Computed values

We ran B3LYP-D4/C-PCM on the first transition state in the aqueous cleavage of the Si-Si bond of SiH(GeH3)2-SiH3 (a cluster model of SiGe) by OH⁻ (3 further explicit waters, etchant at 1 mol/L, associative path; at this point: Si-O forms) and found that its Si(central)–Si(leaving) bond length is 2.333 angstrom, its imag. freq. (abs. value) is 112 1/cm, its Si···O distance for the bond being formed is 2.394 angstrom and its attack angle relative to the bond to the leaving group is 79 °. When the first transition state in the aqueous oxidation of the Si-Si bond of SiH2(OH)-Si(SiH3)(GeH3)2 (a cluster model of SiGe) by H2O2 (3 further explicit waters, etchant at 1 mol/L, multistep oxidation; at this point: Si-O forms and 2 H transfers) is calculated with B3LYP-D4/C-PCM, the Si(central)–Si(leaving) bond length is 2.388 angstrom, the imag. freq. (abs. value) is 576 1/cm, the Si···O distance for the bond being formed is 1.898 angstrom and the attack angle relative to the bond to the leaving group is 93 °. When the first transition state in the aqueous oxidation of the Si-Si bond of SiH2(OH)-Si(SiH3)(GeH3)2 (a cluster model of SiGe) by peracetic acid (3 further explicit waters, etchant at 1 mol/L, multistep oxidation; at this point: Si-O forms and H transfer) is calculated with B3LYP-D4/C-PCM, the Si(central)–Si(leaving) bond length is 2.369 angstrom, the imag. freq. (abs. value) is 167 1/cm, the Si···O distance for the bond being formed is 1.930 angstrom and the attack angle relative to the bond to the leaving group is 93 °. When the second transition state in the aqueous cleavage of the Si-Si bond of Si(OH)-Si under the dimer of a nine-atom cage cut from Si(100) and capped with H (a cluster model of silicon) by OH⁻ (3 further explicit waters, etchant at 1 mol/L, associative path; at this point: Si-Si breaks) is calculated with B3LYP-D4/C-PCM, the Si(central)–Si(leaving) bond length is 3.081 angstrom and the imag. freq. (abs. value) is 76 1/cm.